Computed values

(0001) surface of β-Si3N4 with 6.0 F/nm² and 6.0 NH/nm², Al atom (in C4H10Al; bonded to 2 C, and to 2 F of the surface) of reacted AlEt3 (split into C4H10AlF (with F from the slab, on F) and C2H5 (on Si)), coverage 0.67 per nm²
functional: PBEsol ΔSCF on r2SCAN+rVV10 geometries
remark: not checked against measurements; other products may be lower
core-level Al 2p3/2 binding-energy shift (relative to Al bonded to 3 C in gaseous AlEt3): -0.12 eV

AlN(0001), with three F for every four top Al atoms, surface Al atom (bonded to 3 N; 2.1 Å below the adsorbate-free surface's top heavy atom) beside intact adsorbed pyridine, coverage 1.00 per nm²
functional: r2SCAN ΔSCF on r2SCAN+rVV10 geometries
remark: its lab check passed, but had no case like this; the slab has an unscreened polarization field; the slab's own field lowers the top's lines by roughly 0.55 eV against the substrate's; a bond of the surface opens
core-level Al 2p3/2 binding-energy shift (relative to the substrate's own line): 0.52 eV
initial-state part of the Al 2p3/2 shift (relative to the substrate's own line): 0.41 eV

clean (110) surface of tungsten, Al atom (in AlCl2; bonded to 2 Cl, and to 4 W of the surface) of the adsorbed product of the step AlCl3 → AlCl2* + Cl*, coverage 0.88 per nm²
functional: r2SCAN ΔSCF on r2SCAN+rVV10 geometries
remark: not checked against measurements; the product may have lower forms
core-level Al 2p3/2 binding-energy shift (relative to Al bonded to 3 Cl in gaseous AlCl3, after adding the adsorbate-free surface's work function): -4.74 eV
initial-state part of the Al 2p3/2 shift (relative to Al bonded to 3 Cl in gaseous AlCl3, after adding the adsorbate-free surface's work function): -1.33 eV
final-state (screening) part of the Al 2p3/2 shift (relative to Al bonded to 3 Cl in gaseous AlCl3, after adding the adsorbate-free surface's work function): -3.41 eV

chlorinated α-Al2O3(0001), with 5.1 terminal Cl and 5.1 bridging OH per nm², surface Al atom (bonded to 3 O and Cl, and to O of the adsorbate; 1.9 Å below the adsorbate-free surface's top heavy atom; one of 2 alike) beside the adsorbed product of the step O-H* + Ti(OiPr)4 → O-Ti(OiPr)3* + iPrOH, coverage 0.73 per nm²
functional: r2SCAN ΔSCF on r2SCAN+rVV10 geometries
remark: its lab check passed, but had no case like this; the product may have lower forms
core-level Al 2p3/2 binding-energy shift (relative to the substrate's own line): 0.26 eV
initial-state part of the Al 2p3/2 shift (relative to the substrate's own line): 0.27 eV
final-state (screening) part of the Al 2p3/2 shift (relative to the substrate's own line): -0.01 eV

hydroxylated monoclinic HfO2(001) surface (7.6 bridging OH/nm²), Al atom (in AlCl2; bonded to 2 Cl, and to 3 O of the surface) of the adsorbed product of the step O-H* + AlCl3 → O-AlCl2* + HCl, coverage 0.95 per nm²
functional: r2SCAN ΔSCF on r2SCAN+rVV10 geometries
remark: not checked against measurements; the product may have lower forms
core-level Al 2p3/2 binding-energy shift (relative to Al bonded to 3 Cl in gaseous AlCl3): -3.31 eV
initial-state part of the Al 2p3/2 shift (relative to Al bonded to 3 Cl in gaseous AlCl3): -2.01 eV
final-state (screening) part of the Al 2p3/2 shift (relative to Al bonded to 3 Cl in gaseous AlCl3): -1.30 eV

bare RuAl (110) substrate, surface Al atom (bonded to 6 Ru and 2 Al, and to C and Pt of the adsorbate; 0.2 Å above the adsorbate-free surface's top heavy atom) beside intact adsorbed Pt(MeCp)Me3, coverage 1.00 per nm²
functional: PBEsol ΔSCF on r2SCAN+rVV10 geometries
remark: its lab check passed, but had no case like this; partly dissociated, with a bond stretched by over 18%; at best metastable, as a reacted form is lower
core-level Al 2p3/2 binding-energy shift (relative to the substrate's own line): 0.83 eV

clean (111) surface of platinum, Al atom (in C2H5Al; bonded to C, and to 3 Pt of the surface) of reacted AlEt3 (split into C2H5Al (on Pt) and 2 × C2H5 (on Pt)), coverage 0.94 per nm²
functional: RPBE ΔSCF on r2SCAN+rVV10 geometries
remark: not checked against measurements; other products may be lower
core-level Al 2p3/2 binding-energy shift (relative to Al bonded to 3 C in gaseous AlEt3, after adding the adsorbate-free surface's work function): -0.96 eV

bare GaN (10-10) substrate, Al atom (bonded to 2 C and Cl, and to N of the surface) of intact adsorbed AlMe2Cl, coverage 1.01 per nm²
functional: r2SCAN ΔSCF on r2SCAN+rVV10 geometries
remark: not checked against measurements; at best metastable, as a reacted form is lower
core-level Al 2p3/2 binding-energy shift (relative to Al bonded to 2 C and Cl in gaseous AlMe2Cl): -2.54 eV
initial-state part of the Al 2p3/2 shift (relative to Al bonded to 2 C and Cl in gaseous AlMe2Cl): -0.93 eV
final-state (screening) part of the Al 2p3/2 shift (relative to Al bonded to 2 C and Cl in gaseous AlMe2Cl): -1.61 eV

clean m-ZrO2(-111), Al atom (bonded to 3 C, and to O of the surface) of intact adsorbed AlEt3, coverage 0.75 per nm²
functional: HSE06 ΔSCF on r2SCAN+rVV10 geometries
remark: not checked against measurements
core-level Al 2p3/2 binding-energy shift (relative to Al bonded to 3 C in gaseous AlEt3): -1.76 eV

Ge(100)-(2×1) with two H atoms per dimer, one at each end, Al atom (in C4H10AlO; bonded to O and C, and to Ge of the surface) of the adsorbed product of the step Ge-H* + AlMe2(OiPr) → Ge-AlMe(OiPr)* + CH4, coverage 0.78 per nm²
functional: HSE06 ΔSCF on r2SCAN+rVV10 geometries
remark: not checked against measurements; the product may have lower forms
core-level Al 2p3/2 binding-energy shift (relative to Al bonded to O and 2 C in gaseous AlMe2(OiPr)): -1.30 eV

clean (110) surface of tantalum, Al atom (in C2H5Al; bonded to 2 C, and to 3 Ta of the surface) of reacted AlMe2Cl (split into C2H5Al (on Ta), H (on Ta) and Cl (on Ta)), coverage 0.81 per nm²
functional: RPBE ΔSCF on r2SCAN+rVV10 geometries
remark: not checked against measurements; other products may be lower
core-level Al 2p3/2 binding-energy shift (relative to Al bonded to 2 C and Cl in gaseous AlMe2Cl, after adding the adsorbate-free surface's work function): -3.17 eV

am-Ta2O5 with a surface OH concentration of 4.7 per nm², Al atom (in C2H5Al; bonded to C, and to 3 O of the surface) of the adsorbed product of the step O-H* + O-AlEt2* → (O)2AlEt* + C2H6 (earlier: AlEt3 monomer binds at O-H and loses Et as C2H6), coverage 0.79 per nm²
functional: r2SCAN ΔSCF on r2SCAN+rVV10 geometries
remark: not checked against measurements; one small patch, and a learned potential made the glass; the surface is metastable, as it has a lower form; the product may have lower forms
core-level Al 2p3/2 binding-energy shift (relative to Al bonded to 3 C in gaseous AlEt3): -0.51 eV
initial-state part of the Al 2p3/2 shift (relative to Al bonded to 3 C in gaseous AlEt3): 0.55 eV
final-state (screening) part of the Al 2p3/2 shift (relative to Al bonded to 3 C in gaseous AlEt3): -1.06 eV

OH-terminated α-cristobalite SiO2(101) bearing 4.9 single Si–OH groups per square nanometer, Al atom (bonded to 2 C and Cl, and to O of the surface) of intact adsorbed [AlMe2Cl]2, coverage 0.61 per nm²
functional: r2SCAN ΔSCF on r2SCAN+rVV10 geometries
remark: not checked against measurements; partly dissociated, with a bond stretched by over 18%
core-level Al 2p3/2 binding-energy shift (relative to Al bonded to 2 C and 2 Cl in gaseous [AlMe2Cl]2): -0.60 eV
initial-state part of the Al 2p3/2 shift (relative to Al bonded to 2 C and 2 Cl in gaseous [AlMe2Cl]2): -0.08 eV
final-state (screening) part of the Al 2p3/2 shift (relative to Al bonded to 2 C and 2 Cl in gaseous [AlMe2Cl]2): -0.52 eV